Simulation summary

Task: estimate the r2SCAN on r2SCAN+rVV10 geometries result for a surface Mo atom (bonded to 10 Mo, and to C and Hf of the adsorbate; level with the adsorbate-free surface's top heavy atom; one of 2 alike) beside intact adsorbed HfCp2Me2 on clean Mo(110) (coverage 0.89 per nm²) (remark: partly dissociated, with a bond stretched by over 18%; at best metastable, as a reacted form is lower).
Answer: ground-state partial charge on Mo from Bader analysis 0.02 e, Bader charge of Mo with the core hole (hole charge included) -0.45 e and peak-to-peak variation of the initial-state molybdenum 3d5/2 shift among like atoms 0.09 eV